| crystal | symmetry | case | functional | remark | result |
|---|---|---|---|---|---|
| reaction Ir(MeCp)(cod)* → Ir(cyclo[C(CH2)CHCHCHCH])(cod)* + H* on Ir(211) | - | cod: 1,5-cyclooctadiene | rev-vdW-DF2 | this method missed its lab check; an adsorbate's ring lies on the surface, and has nearly left its metal | activation barrier relative to the adsorbed reactant 0.50 eV |
| CoCl···SiCl4 product complex formed by gas-phase abstraction from CoCl2 by SiCl3 | - | triplet state | ωB97X-D3(BJ) | - | S_rel (298 K, 1 bar, separated reactants as zero) -156.1 J/(mol K); Co–Cl bond length (additional bond between the reactants) 2.39 Å; Mayer bond order for the additional inter-reactant Co-Cl bond 0.36; Co–Si bond length (additional bond between the reactants) 2.44 Å; Mayer bond order for the additional inter-reactant Co-Si bond 0.37; q_Hirshfeld (first reactant fragment) -0.24 e |
| gas-phase activation of PH3 by Ir(acac)(CO) to give the oxidative-addition product IrH(acac)(PH2)(CO) | - | acac: acetylacetonate | ωB97X-D3(BJ) | - | partial charge on the product's iridium atom (Hirshfeld scheme) 0.14 e |
| added carbon atom in amorphous Ta36Si14N50 | - | single-cell result, most stable binding site, local environment Ta 2.03, 2.21, 2.25, 2.39, 2.58 Å | DFT (r2SCAN) | a most stable site has a host atom moved to another place, and a lower one may have been missed; a learned potential made the glass | frequency of the lowest of three localized C vibrations with the host held fixed 333 cm⁻¹; rigid-host ν_vib(C) for the middle of the three modes 519 cm⁻¹; highest of the three C vibrational frequencies with host atoms fixed 793 cm⁻¹ |
| cubic BAs | F-43m | As on B's site next to Si on B's site, in its lowest form at each charge | DFT (r2SCAN) | the pair may not be bound; not checked against measurements | lowest principal value of the force dipole tensor at defect charge q = +1, Fermi level at the top of the valence band (positive when it dilates the crystal) 23.8 eV; middle principal elastic dipole moment at charge +1, Fermi level at VBM (sign convention: positive expands the crystal) 28.8 eV; largest elastic dipole eigenvalue at charge +1, Fermi energy at the valence-band maximum (positive if the lattice expands) 33.7 eV |
| gallium zinc oxide (amorphous, 1 Ga per 1 Zn) | - | O atom (neighbours Ga at 1.83 Å (which has 4 O), Zn at 1.93 Å (4 O), Zn at 1.97 Å (5 O)), quenched sample no. 1, free of defects, convolved with a 1 eV broadening function, energies calibrated on the observed peak of ZnO | r2SCAN with a full core hole | such values missed their lab check; a learned potential made the glass | E_onset (O K-edge, σ = 0.25 Mb) 532.28 eV; center of mass of the O K-edge XAS spectrum between 528 and 548 eV 538.50 eV; O K-edge NEXAFS peak position (1st of 2) 534.9 eV; energy of the 2nd of 2 maxima in the oxygen K-edge X-ray absorption spectrum 538.0 eV |
| zinc-blende ZnS | F-43m | Al at the Zn position adjacent to a vacancy on the S sublattice, defect charge of -1 | DFT (r2SCAN) | such values missed their lab check, which had only other elements | initial-state contribution to the S 2p XPS binding-energy shift from the pristine crystal, averaged over 2 atoms 4.1 Å from the defect centre -0.52 eV; initial-state S 2p core-level shift ΔEB with respect to the perfect crystal for the atom at 4.4 Å from the defect centre -0.79 eV; initial-state contribution to the S 2p XPS binding-energy shift from the pristine crystal, averaged over 2 atoms 4.8 Å from the defect centre -0.64 eV; initial-state Zn 2p core-level shift ΔEB with respect to the perfect crystal for the atom at 5.3 Å from the defect centre -0.52 eV |
| the aqueous cleavage of the Si-O bond of Si(NH2)2(OH)-OSiH3 (a cluster model of silicon oxynitride) by HF with HCl | - | 3 further explicit waters, etchant at 1 mol/L, its parts already together, associative path | r2SCAN-D4/SMD//B3LYP-D4 | this method missed its lab check | G(TS4) − G(separated reactants) for Si–O bond formation at 25 °C -85.4 kJ mol⁻¹; Gibbs free energy of the fourth intermediate (adduct) relative to the separated reactants at 25 °C -104.1 kJ mol⁻¹; free energy of intermediate 5 (adduct) at 25 °C with respect to the separated reactants -91.6 kJ mol⁻¹; ΔG(INT6) vs. separated reactants (adduct, 25 °C) -79.2 kJ mol⁻¹; Gibbs free energy of TS7 relative to separated reactants (Si–O cleavage, 25 °C) -71.5 kJ mol⁻¹; ΔG of the product complex vs. separated reactants (25 °C) -103.6 kJ mol⁻¹ |